Calculated properties

* L21 Ni<sub>2</sub>CuSn: r2SCAN meta-GGA lattice parameter a 5.922 angstrom, density ρ 9.583 g/cm3, mean distance to the closest neighbouring atom 2.564 angstrom, shortest Cu–neighbor distance in the first coordination shell 2.564 angstrom, maximum distance from Cu to its first-shell neighbors 2.564 angstrom [measured: a = 5.934 Å (D0_3)]
* Ca<sub>2</sub>MgPd<sub>4</sub>Ga<sub>3</sub> (P-4m2, no. 115): r2SCAN+SOC cell volume per atom 19.0 Å³ per atom
* ScNbMnFe (P4/nmm, no. 129): MACE-MPA-0 (machine-learned potential) cell volume per atom 15.1 Å³ per atom
* ordered HfTe<sub>0.5</sub>Se<sub>0.5</sub> (P-6m2, no. 187): SevenNet-l3i5 (machine-learned potential) formation energy per atom -0.86 eV atom⁻¹